tetragonal VNbW2O10 [#99], neutral O vacancy (Vac_O) (next to 1 V), cell size N_atoms = 28 | r2SCAN | total magnetic moment per cell 2.034 μ_B | maximum site-projected spin moment 1.501 μ_B
orthorhombic Ga2TaSbO8 [#65], neutral Ga vacancy (V_Ga), cell size N_atoms = 24 | mBJ | total magnetic moment per cell 3 μ_B | maximum site-projected spin moment 0.794 μ_B
rhombohedral K3MoO3F3 [#146], Ta substituting for Mo (Ta_Mo), dopant: Ta, 25% | r2SCAN | total magnetic moment per cell 1 μ_B | maximum site-projected spin moment 0.333 μ_B
hexagonal Li6AsSb [#187], neutral Li vacancy (V_Li) (next to 3 Sb), cell size N_atoms = 24 | PBEsol (remark: doubtful) | total magnetic moment per cell 0.086 μ_B | maximum site-projected spin moment 0.010 μ_B
tetragonal PbTiO3 [P4mm], H substituting for O (1-fold site), 1 in 18 | PBEsol (remark: doubtful) | total magnetic moment per cell 0.333 μ_B | maximum site-projected spin moment 0.108 μ_B
trigonal KAgRuCl6 [#149], neutral K interstitial (K_i), cell size N_atoms = 27 | PBEsol | total magnetic moment per cell 5 μ_B | maximum site-projected spin moment 0.985 μ_B
beta-magnesium molybdate, Zr substituting for Mo (Zr_Mo) (site 1 of 2), 1/4 substitution | PBEsol+SOC | total magnetic moment per cell 2 μ_B | maximum site-projected spin moment 0.601 μ_B | maximum absolute site-resolved orbital moment m_orb 0.007 μ_B
monoclinic AgNCO [#11], Cl substituting for O (Cl_O), 1/8 substitution | LDA (remark: doubtful: the moment doesn't fit the electron count, so bands are partly filled on this k-mesh) | total magnetic moment per cell 0.782 μ_B | maximum site-projected spin moment 0.164 μ_B